DFT results

We ran HSE06@PBE on a Ca3BN3(110) slab (P4/mmm, no. 123) (d_slab = 7.6 Å) and found that its VBM depth below vacuum is 3.68 eV. When Ru at the Co position (site 2 of 3) in Fe3Co2Pt (P4/mmm, no. 123) (Ru doping level: 12.5%) is calculated with PBEsol, the mean density of states in a window of roughly ±0.4 eV centred on EF is 1.074 states/eV per atom, the spin polarisation in the vicinity of the Fermi level is -40.65 %, the net spin magnetization integrated over the cell is 46.32 μB and the maximum site-projected spin moment is 2.787 μB. When a wurtzite ZnO(10-10) slab (d_slab = 11.2 Å) is calculated with PBEsol, the electron affinity is 5.00 eV. When it is measured, the electron affinity is 4.6 eV (single crystal, (10-10) face, sputtered and annealed, extrapolated to time zero after annealing, ARUPS). We ran PET-OMat-S (machine-learned potential) on Ta2NbC3 (P-3m1, no. 164) and found that its arithmetic mean of the Voigt and Reuss shear moduli is 174.2 GPa, its Hill-averaged Young's modulus is 438.9 GPa, its elastic constant C11 is 523.9 GPa, its elastic constant C12 is 176.1 GPa, its elastic constant C13 is 212.7 GPa and its elastic constant C33 is 487.4 GPa. We ran PET-OMAD-S (machine-learned potential) on Lu3Pt3InSn2 (Amm2) and found that its volume per atom is 20.4 Å³/atom. We ran PET-OMat-S (machine-learned potential) on a neutral Cd vacancy in wurtzite CdS (P63mc) (36-atom cell, S-rich) and found that its formation enthalpy is 2.42 eV. We ran PBEsol on Zn2SnSiN4 (Pc, no. 7) (remark: doubtful) and found that its direction-averaged hole mass mh (harmonic mean) is 0.906 m_0. We ran PBEsol on Ge2Si3C3Sn2 (P3m1, no. 156) and found that its mean density of states in a window of roughly ±0.4 eV centred on EF is 0.095 states/eV per atom.